Relaxed structures from a DFT study of SiH2I2 adsorbed on Si0.5Ge0.5(100), with OH on each dimer's Si and H on its Ge, on alternate sides of the row

They can include metastable forms and reference structures, such as a clean host or a free molecule. Learned potentials proposed many of the starting structures, and made any amorphous part.

A slab (Ge28H26I2O4Si29), relaxed in r2SCAN+rVV10 with the first 32 atoms held:
89
Lattice="11.0667 0 0 0 11.0667 0 0 0 32" pbc="T T F"
H 3.598 0.842 5.015
H 9.121 0.841 5.006
H 4.704 1.916 5.021
H 10.257 1.954 5.036
H 0.807 3.582 5.037
H 6.372 3.599 5.017
H 1.93 4.685 5.029
H 7.483 4.721 5.046
H 9.133 6.326 5.044
H 3.584 6.371 5
H 4.724 7.489 5.036
H 10.237 7.505 5.044
H 0.831 9.102 5.049
H 6.342 9.119 5.042
H 1.928 10.234 5.017
H 7.467 10.225 5.018
Ge 2.767 0 5.959
Ge 8.3 0 5.959
Si 0 2.767 5.959
Ge 5.533 2.767 5.959
Ge 2.767 5.533 5.959
Si 8.3 5.533 5.959
Si 0 8.3 5.959
Si 5.533 8.3 5.959
Si 1.383 1.383 7.343
Ge 6.917 1.383 7.343
Si 4.15 4.15 7.343
Ge 9.683 4.15 7.343
Si 1.383 6.917 7.343
Si 6.917 6.917 7.343
Ge 4.15 9.683 7.343
Ge 9.683 9.683 7.343
Si 2.722 2.811 8.672
Si 0.047 5.518 8.703
Ge 5.535 5.53 8.72
Ge 2.755 8.275 8.743
Si 8.259 8.305 8.688
Si 5.547 11.051 8.715
Ge 0.002 0.038 8.762
Ge 8.333 2.738 8.787
Ge 4.115 1.392 9.985
Ge 9.665 6.906 9.993
Si 1.368 4.136 10.13
Si 6.933 4.159 10.062
Si 1.397 9.692 10.064
Si 9.718 1.393 10.223
Ge 4.164 6.914 10.219
Ge 6.906 9.668 10.163
Ge 5.529 2.779 11.378
Si 8.276 5.544 11.357
Ge 11.056 8.318 11.387
Si 2.769 11.06 11.354
Si 0.039 2.766 11.562
Ge 2.728 5.494 11.62
Si 5.541 8.303 11.629
Ge 8.342 11.055 11.629
Si 1.452 1.296 12.81
Ge 9.642 4.232 12.832
Si 6.99 6.85 12.845
Si 4.087 9.768 12.82
Ge 6.83 1.423 12.93
Si 9.765 9.607 12.924
Ge 4.219 4.089 12.967
Ge 1.29 6.971 12.959
Si 5.002 0.429 14.114
Ge 3.261 2.167 14.138
Ge 7.788 3.314 14.136
Si 6.084 5.08 14.117
Ge 8.8 7.776 14.134
Ge 2.258 8.904 14.099
Si 0.482 10.616 14.076
Si 10.516 6.015 14.156
H 2.823 2.496 15.579
H 8.177 2.988 15.593
H 8.367 8.142 15.562
H 2.685 8.613 15.55
O 5.366 10.929 15.63
O 0.007 11.053 15.604
O 10.81 5.398 15.658
O 5.768 5.602 15.669
H 2.841 5.959 15.769
H 0.604 0.558 16.096
H 5.97 0.39 16.159
H 5.857 4.942 16.366
H 11.054 6.013 16.364
Si 3.248 6.398 17.116
H 4.313 7.41 17.177
I 1.267 7.385 18.209
I 3.932 4.42 18.407

A slab (Ge28H26I2O4Si29), relaxed in r2SCAN+rVV10 with the first 32 atoms held:
89
Lattice="11.0667 0 0 0 11.0667 0 0 0 32" pbc="T T F"
H 3.598 0.842 5.015
H 9.121 0.841 5.006
H 4.704 1.916 5.021
H 10.257 1.954 5.036
H 0.807 3.582 5.037
H 6.372 3.599 5.017
H 1.93 4.685 5.029
H 7.483 4.721 5.046
H 9.133 6.326 5.044
H 3.584 6.371 5
H 4.724 7.489 5.036
H 10.237 7.505 5.044
H 0.831 9.102 5.049
H 6.342 9.119 5.042
H 1.928 10.234 5.017
H 7.467 10.225 5.018
Ge 2.767 0 5.959
Ge 8.3 0 5.959
Si 0 2.767 5.959
Ge 5.533 2.767 5.959
Ge 2.767 5.533 5.959
Si 8.3 5.533 5.959
Si 0 8.3 5.959
Si 5.533 8.3 5.959
Si 1.383 1.383 7.343
Ge 6.917 1.383 7.343
Si 4.15 4.15 7.343
Ge 9.683 4.15 7.343
Si 1.383 6.917 7.343
Si 6.917 6.917 7.343
Ge 4.15 9.683 7.343
Ge 9.683 9.683 7.343
Si 2.723 2.808 8.678
Si 0.051 5.513 8.703
Ge 5.537 5.528 8.721
Ge 2.754 8.274 8.739
Si 8.257 8.304 8.688
Si 5.542 11.056 8.717
Ge 0.002 0.042 8.761
Ge 8.334 2.739 8.784
Ge 4.113 1.393 10.002
Ge 9.667 6.901 9.986
Si 1.368 4.132 10.139
Si 6.935 4.155 10.062
Si 1.4 9.695 10.058
Si 9.724 1.404 10.221
Ge 4.155 6.907 10.213
Ge 6.902 9.674 10.159
Ge 5.533 2.787 11.39
Si 8.289 5.533 11.354
Ge 11.057 8.319 11.37
Si 2.763 11.051 11.367
Ge 8.341 0.006 11.613
Si 0.043 2.765 11.582
Ge 2.727 5.49 11.628
Si 5.527 8.302 11.612
Si 1.448 1.283 12.834
Si 6.975 6.841 12.802
Si 4.08 9.747 12.83
Ge 6.841 1.429 12.934
Ge 9.636 4.226 12.865
Si 9.769 9.628 12.887
Ge 4.216 4.089 12.988
Ge 1.287 6.98 12.951
Si 5.021 0.407 14.099
Ge 3.289 2.136 14.124
Si 6.065 5.107 14.126
Si 10.478 6.074 14.125
Ge 8.764 7.813 14.07
Ge 2.256 8.887 14.132
Si 0.474 10.594 14.093
Ge 7.768 3.328 14.162
H 8.344 8.153 15.514
H 2.914 2.404 15.588
H 8.178 2.989 15.608
H 2.658 8.543 15.578
O 5.369 10.908 15.619
O 10.99 10.977 15.602
O 5.675 5.614 15.659
O 10.717 5.641 15.721
H 0.469 3.045 15.822
H 6.248 6.292 16.031
H 5.782 0.456 16.231
H 0.545 0.248 16.261
H 0.091 6.311 16.256
Si 0.793 3.511 17.182
I 2.649 5.104 17.171
H 10.72 4.04 17.95
I 1.537 1.492 18.411

A slab (Ge28H26I2O4Si29), relaxed in r2SCAN+rVV10 with the first 32 atoms held:
89
Lattice="11.0667 0 0 0 11.0667 0 0 0 32" pbc="T T F"
H 3.598 0.842 5.015
H 9.121 0.841 5.006
H 4.704 1.916 5.021
H 10.257 1.954 5.036
H 0.807 3.582 5.037
H 6.372 3.599 5.017
H 1.93 4.685 5.029
H 7.483 4.721 5.046
H 9.133 6.326 5.044
H 3.584 6.371 5
H 4.724 7.489 5.036
H 10.237 7.505 5.044
H 0.831 9.102 5.049
H 6.342 9.119 5.042
H 1.928 10.234 5.017
H 7.467 10.225 5.018
Ge 2.767 0 5.959
Ge 8.3 0 5.959
Si 0 2.767 5.959
Ge 5.533 2.767 5.959
Ge 2.767 5.533 5.959
Si 8.3 5.533 5.959
Si 0 8.3 5.959
Si 5.533 8.3 5.959
Si 1.383 1.383 7.343
Ge 6.917 1.383 7.343
Si 4.15 4.15 7.343
Ge 9.683 4.15 7.343
Si 1.383 6.917 7.343
Si 6.917 6.917 7.343
Ge 4.15 9.683 7.343
Ge 9.683 9.683 7.343
Si 2.721 2.81 8.676
Si 0.045 5.519 8.704
Ge 5.536 5.529 8.721
Ge 2.754 8.273 8.739
Si 8.257 8.305 8.691
Si 5.547 11.052 8.713
Ge 0.002 0.041 8.761
Ge 8.334 2.739 8.784
Ge 4.115 1.388 9.987
Ge 9.664 6.907 9.997
Si 1.362 4.136 10.133
Si 6.939 4.16 10.062
Si 1.395 9.689 10.058
Si 9.72 1.4 10.221
Ge 4.159 6.911 10.215
Ge 6.905 9.673 10.165
Ge 5.536 2.778 11.371
Si 8.285 5.537 11.365
Ge 11.056 8.323 11.388
Si 2.771 11.046 11.351
Ge 8.345 0.001 11.626
Si 0.032 2.771 11.572
Ge 2.715 5.5 11.619
Si 5.531 8.303 11.621
Si 1.448 1.282 12.795
Si 6.98 6.85 12.825
Si 4.076 9.749 12.83
Ge 6.839 1.436 12.931
Ge 4.211 4.083 12.947
Ge 9.641 4.237 12.872
Si 9.771 9.628 12.921
Ge 1.284 6.98 12.965
Si 5.021 0.411 14.095
Ge 3.279 2.136 14.094
Si 6.037 5.104 14.11
Ge 8.775 7.804 14.108
Ge 2.257 8.889 14.141
Si 0.492 10.619 14.092
Ge 7.76 3.339 14.161
Si 10.492 6.07 14.171
H 2.836 2.418 15.544
H 8.339 8.155 15.541
O 0.01 0.035 15.603
H 8.155 2.998 15.613
O 5.536 5.571 15.63
H 2.674 8.549 15.58
O 5.38 10.926 15.618
H 2.692 5.071 15.697
O 10.722 5.768 15.775
H 0.598 0.628 16.082
H 11.014 4.899 16.077
H 6.037 6.268 16.067
H 5.949 0.413 16.159
Si 3.051 4.666 17.069
H 4.205 3.761 17.181
I 1.118 3.377 17.95
I 3.4 6.647 18.439

A slab (Ge28H26I2O4Si29), relaxed in r2SCAN+rVV10 with the first 32 atoms held:
89
Lattice="11.0667 0 0 0 11.0667 0 0 0 32" pbc="T T F"
H 3.598 0.842 5.015
H 9.121 0.841 5.006
H 4.704 1.916 5.021
H 10.257 1.954 5.036
H 0.807 3.582 5.037
H 6.372 3.599 5.017
H 1.93 4.685 5.029
H 7.483 4.721 5.046
H 9.133 6.326 5.044
H 3.584 6.371 5
H 4.724 7.489 5.036
H 10.237 7.505 5.044
H 0.831 9.102 5.049
H 6.342 9.119 5.042
H 1.928 10.234 5.017
H 7.467 10.225 5.018
Ge 2.767 0 5.959
Ge 8.3 0 5.959
Si 0 2.767 5.959
Ge 5.533 2.767 5.959
Ge 2.767 5.533 5.959
Si 8.3 5.533 5.959
Si 0 8.3 5.959
Si 5.533 8.3 5.959
Si 1.383 1.383 7.343
Ge 6.917 1.383 7.343
Si 4.15 4.15 7.343
Ge 9.683 4.15 7.343
Si 1.383 6.917 7.343
Si 6.917 6.917 7.343
Ge 4.15 9.683 7.343
Ge 9.683 9.683 7.343
Si 2.728 2.792 8.676
Si 0.045 5.525 8.704
Ge 5.53 5.533 8.723
Ge 2.757 8.271 8.747
Si 8.291 8.293 8.682
Si 5.527 11.059 8.706
Ge 11.061 0.045 8.764
Ge 8.331 2.743 8.788
Ge 4.092 1.364 10.029
Ge 9.704 6.926 10.038
Si 1.361 4.124 10.101
Si 6.93 4.162 10.064
Si 1.392 9.694 10.06
Ge 6.915 9.671 10.087
Si 9.714 1.402 10.229
Ge 4.157 6.911 10.233
Ge 5.515 2.781 11.376
Si 8.28 5.557 11.354
Si 2.721 11.017 11.417
Ge 0.04 8.363 11.464
Si 0.042 2.785 11.562
Ge 2.695 5.464 11.601
Si 5.595 8.328 11.563
Ge 8.286 11.063 11.576
Ge 9.631 4.252 12.835
Si 6.98 6.856 12.826
Si 4.164 9.756 12.793
Si 1.445 1.322 12.85
Ge 6.828 1.443 12.925
Si 9.674 9.619 12.889
Ge 4.203 4.087 12.957
Ge 1.304 6.936 13.009
H 4.218 6.932 13.909
Si 10.9 0.124 14.102
Si 5.011 0.434 14.109
Ge 7.757 3.346 14.119
Si 6.063 5.085 14.106
Ge 8.768 7.783 14.141
Ge 3.27 2.175 14.169
Si 10.496 6.026 14.193
Ge 3.165 8.061 14.152
O 9.791 1.211 14.668
H 10.1 1.89 15.277
H 2.851 2.508 15.611
H 8.104 3.065 15.59
H 8.319 8.175 15.555
O 5.362 10.852 15.6
O 5.859 5.376 15.717
O 10.78 5.417 15.696
H 5.434 6.197 15.991
H 5.822 0.345 16.233
I 0.668 10.11 16.184
H 0.353 5.878 16.259
Si 3.688 8.252 16.463
H 5.133 7.891 16.579
H 3.46 9.486 17.232
I 2.535 6.427 17.694
